Calculated properties

Te2O5 in P2_1 by r2SCAN => Debye sound velocity 2.90 km s⁻¹, fastest elastic wave speed in any crystal direction 6.45 km s⁻¹, speed of the slowest acoustic mode in its slowest direction 1.80 km s⁻¹, acoustic impedance Z (polycrystal) 25.0 MRayl, minimum lattice thermal conductivity at 300 K (Cahill model) 0.88 W/m·K
CaNiIn4 (010) in Cmcm, spin polarization neglected by r2SCAN+rVV10 => surface formation energy 1.00 J/m^2
Sc2SiI2 in R-3m by HSE06 => calculated minimum direct energy gap 1.06 eV
Cu2HgSiS4 in I-42m by r2SCAN => E_form -0.49 eV/atom
Hf4PdCu in Cmmm, (131) surface by r2SCAN => workfunction 4.03 eV
ZrTi2Ga4 in I4/mmm by isotropic Eliashberg theory in r2SCAN => superconducting critical temperature T_c (isotropic Migdal–Eliashberg, r2SCAN, with any spin–orbit coupling correction) 0.6 K
Ba3Ru2O9 in R-3c, double counting: following, kelvin: 600 by r2SCAN+DMFT at 600 K => share of the density of states projected onto magnetic ions at the poorer gap edge in dynamical mean-field theory (0 if there is no gap or a wide band sets it) 0.00 %
Bi8Se3 in R-3m by r2SCAN+D4 => calculated bandgap 0.00 eV
PrPS in Pnma by r2SCAN+rVV10 => volumetric mass density 5.05 g/cm³, decomposition energy (negative if stable) -70 meV atom⁻¹
zinc-blende MgSe (110) by r2SCAN => VBM depth below vacuum 6.45 eV
Rb3Cd7 in Cmmm by r2SCAN => electrical resistivity due to phonon scattering at 300 K along the least resistive direction 90.33 μΩ-cm
chalcopyrite ZnSiAs2 in I-42d by AMSET without the carriers' screening of phonons (r2SCAN's bands fitted to HSE06's, with spin-orbit coupling) => AMSET hole drift mobility at T = 600 K 125 cm² V⁻¹ s⁻¹, peak thermoelectric power factor (PF) for holes calculated with AMSET at 600 K 39.0 μW/(cm K²), AMSET thermopower at 600 K for 10¹⁹ cm⁻³ hole doping 357 uV/K, ZT_max (p-type, T = 600 K, κ_ph assumed) 0.96, second-best-axis μ_p at 600 K computed with AMSET 116 cm² V⁻¹ s⁻¹, 1/τ_POP (holes, pure crystal, 600 K) 28.3 per ps
Mn4Fe2Ga3 (110) in I4/mmm by r2SCAN => workfunction 4.27 eV
Ca3Ni3Al in Cmcm by r2SCAN => average interband ε_2 from 800 to 2500 nm 31.3, mean absorption cross section per unit volume of a small sphere in water at wavelengths from 700 to 1350 nm 6.9 μm² per μm³, mean absorption cross section per unit volume of a small sphere in water at wavelengths from 400 to 700 nm 22.2 μm² per μm³
YMnSi in P4/nmm by r2SCAN => calculated bandgap 0.00 eV
HfTi2Sn in Cmcm by r2SCAN => width of the photon-energy interval showing hyperbolic behaviour 0.00 eV, chroma C* 4, CIELAB lightness 76.5, redness (a*) 0.00, CIELAB yellow-blue coordinate b* 4, lowest principal plasma energy 1.22 eV
ordered Hg0.5Zn0.5Te in P-4m2 by r2SCAN+rVV10 => magnetization M 0.00 Bohr magnetons per atom
LuFe4Al8 in I4/mmm, gap: HSE06 by r2SCAN, with independent particles => thickness for OD 3 at 193 nm 41 nm, film RI at 193 nm 1.34, k (film, λ = 193 nm) 2.67
monoclinic double perovskite Sr2YNbO6 by r2SCAN+rVV10 => modulus of rigidity 78 GPa, modulus of elasticity in tension 200 GPa
Pb2GeTeSe2 in P3m1 by Boltzmann equation in r2SCAN+rVV10 => average relative linewidth ⟨Γ/ω⟩ at 300 K from the r2SCAN phonon Boltzmann equation 10.39 %
B2 FeSi by r2SCAN => TDDFT absorption depth at 30.4 nm 26.5 nm, TDDFT absorption depth at 58.4 nm 7.1 nm, TDDFT reflectance at 30.4 nm 0.80 %, TDDFT reflectance at 58.4 nm 36.0 %
Mg3Se2S (01-12) in P-3m1 by r2SCAN => surface formation energy 0.41 J/m^2
YTa3O9 in P2_1/m, temperature: 300 by HSE06 => largest eigenvalue of the κ_l tensor at 300 K (HSE06 + BTE) 7.43 W/m·K, mean lattice contribution to the thermal conductivity at 300 K with all elements monoisotopic (Boltzmann equation, HSE06) 5.26 W/m·K, 4ph share of the total scattering rate of heat-carrying phonons at 300 K (HSE06 phonon BTE) 5.6 %, HSE06 BTE mean free path Λ_50 at 50% thermal conductivity accumulation at 300 K 18.3 nm, κ_lat (a axis, 300 K, HSE06 BTE) 4.11 W/m·K, κ_lat along the b axis at 300 K from the phonon Boltzmann equation in HSE06 7.43 W/m·K
AgHg6F12 in R-3 by r2SCAN => E_form -1.49 eV/atom